Calculated properties

According to DFT-r2SCAN, YBi(AsO₄)₂ (I-4m2) has a computed electronic band gap of 3.90 eV.
According to DFT-r2SCAN, InNbTeO₅(TeO₃) (Pca2₁) has a wavenumber of the most intense Raman band of 630 1/cm, an area percentage of the strongest Raman peak of 14, an absolute Raman efficiency of the dominant peak of 610 ×10⁻⁹ per cm per sr, a Raman efficiency (total) of 4500 ×10⁻⁹ per cm per sr and an average electronic contribution to the dielectric constant of 4.86.
At the DFT-HSE06 level, Sr3CaGe2 (Ibam) shows a high-frequency dielectric constant of 11.9, an index of refraction of 3.45, a birefringence magnitude of 0.150, a reflectance in the transparent region below the gap of 0.303 and an electronic contribution to the polarizability of 38.4 Å³ per formula unit.
According to DFT-HSE06, C2H7GdO8S (P-1) has a high-frequency dielectric constant of 2.64, an index of refraction of 1.62, a birefringence magnitude of 0.070, a reflectance in the transparent region below the gap of 0.057 and an electronic contribution to the polarizability of 14.5 Å³ per formula unit.
According to r2SCAN+U, YCrSeO₆ (P-31c) has a single-axis rms displacement u_rms (Y, 298 K) of 0.067 Å, a single-axis rms displacement u_rms (Cr, 298 K) of 0.059 Å, a single-axis rms displacement u_rms (Se, 298 K) of 0.054 Å and a single-axis rms displacement u_rms (O, 298 K) of 0.074 Å.
According to r2SCAN+U, Sr₄NiRe₂O₁₂ (R-3m) has a distance between the nearest rhenium and oxygen atoms of 1.82 Å, a distance between the nearest nickel and oxygen atoms of 2.03 Å and a distance between the nearest strontium and oxygen atoms of 2.66 Å.
According to DFT-r2SCAN, PtS (P42/mmc) has a temperature derivative of thermal pressure in the a direction at 300 K of 1.6 MPa/K, a ∂P_b/∂T at constant strain at 300 K of 1.6 MPa/K and a ∂P_c/∂T at constant strain at 300 K of 2.7 MPa/K.
At the r2SCAN+rVV10 level, BaCaTe2 (R-3m) (at 600 K) shows an a-axis lattice thermal conductivity of 2.0 W/mK, a lattice thermal conductivity κ_l in the b direction of 2.0 W/mK and a lattice thermal conductivity along the c axis of 2.4 W/mK.